Calculated properties

ZrNpSr2O6 (C2/m) by r2SCAN shifted to the HSE06 gap -> refractive index n (λ → ∞) 1.96, high-frequency dielectric constant 3.83, refractive index n (λ = 589 nm) 1.99, birefringence in the long-wavelength limit 0.020, birefringence at 589 nm 0.020, Abbe number 37
InBa2SbO (P21/m) by r2SCAN+rVV10 -> energy spacing of the two uppermost valence bands 0.93 eV
C2H4N8O2Zn (C2/c) by r2SCAN+rVV10 -> mean Bader basin volume V_Bader of Zn 9.2 Å^3, mean Bader basin volume V_Bader of C 7.0 Å^3, mean Bader basin volume V_Bader of O 17.5 Å^3, mean Bader basin volume V_Bader of N 12.5 Å^3, mean Bader basin volume V_Bader of H 1.8 Å^3
V5FeO12 (P1) by r2SCAN+U -> effective mass of electrons 5.30 m_0
PtCo2La6 (P-31m) by r2SCAN+rVV10 (remark: metallic, and in good metals electrons carry most of the heat) -> bulk modulus divided by modulus of rigidity 3.20, longitudinal sound velocity vL 2.19 km s⁻¹, S-wave velocity VS 1.03 km s⁻¹, average sound velocity 1.16 km s⁻¹, θ_Debye 108 K, minimal lattice thermal conductivity (k_min) 0.23 W m-1 K-1
Ni2PdS4 (Fd-3m) by DFT-r2SCAN -> nickel 3d density of states at the Fermi energy per eV per nickel atom 0.48, palladium 4d density of states at the Fermi energy per eV per palladium atom 0.43, sulfur 3p density of states at the Fermi energy per eV per sulfur atom 0.38
C16H12F3NO2 (P-1) by r2SCAN+rVV10 -> mean Bader basin volume V_Bader of C 10.2 Å^3, mean Bader basin volume V_Bader of H 6.4 Å^3, mean Bader basin volume V_Bader of O 16.8 Å^3, mean Bader basin volume V_Bader of N 7.4 Å^3, mean Bader basin volume V_Bader of F 15.3 Å^3
GaInAu2Sr (P4/nmm) by DFT-r2SCAN -> EFG Vzz (Sr) 0.62 ×10²¹ V/m², EFG asymmetry (Sr) 0.00, Sr quadrupolar coupling constant CQ (absolute value) 4.57 MHz, maximum strontium nuclear quadrupole resonance (NQR) frequency 0.762 MHz, EFG Vzz (In) -0.27 ×10²¹ V/m², EFG asymmetry (In) 0.00
BaYbCdSbP (Cmc21) by r2SCAN+rVV10 -> number of electrons in occupied 5p states per Ba atom 6.0, centre of gravity of the occupied Ba 5p states with respect to the Fermi energy -14.35 eV, number of electrons in occupied 5d states per Yb atom 1.9, number of electrons in occupied 4f states per Yb atom 13.8, centre of gravity of the occupied Yb 4f states with respect to the Fermi energy -0.20 eV, number of electrons in occupied 4d states per Cd atom 9.9
FeCo2Ge2 (Pmma) by DFT-r2SCAN -> cell volume per atom 12.7 Å3/atom
Co2FeSc (R-3m) by DFT-r2SCAN -> d ln M/d ln V 0.75, modulus of hydrostatic compression 147 GPa
La2Se3 (lanthanum(III) selenide) (P-3m1) by r2SCAN+rVV10 shifted to the HSE06 gap -> refractive index at 589 nm (E ⊥ c) 2.93, n (E ∥ c, λ = 589 nm) 2.90
SnRuNiMg (F-43m) by DFT-r2SCAN (remark: metallic, and in good metals electrons carry most of the heat) -> bulk modulus divided by modulus of rigidity 2.42, longitudinal sound velocity vL 5.30 km s⁻¹, S-wave velocity VS 2.73 km s⁻¹, average sound velocity 3.06 km s⁻¹, θ_Debye 370 K, minimal lattice thermal conductivity (k_min) 0.99 W m-1 K-1
YbNi2Ge (P63/mmc) by DFT-r2SCAN -> Ge quadrupolar coupling constant CQ (absolute value) 57.2 MHz, maximum germanium nuclear quadrupole resonance (NQR) frequency 9.54 MHz
PdCo2RbBr8 (P-1) by r2SCAN+U+rVV10 -> nearest-neighbour Co–Br distance 2.35 Å, nearest-neighbour Pd–Br distance 2.50 Å, nearest-neighbour Rb–Br distance 3.66 Å
Ga7Ni16Zr6 (Fm-3m) by DFT-r2SCAN -> elastic constant C11 278 GPa, elastic constant C12 124 GPa, elastic constant C44 80.4 GPa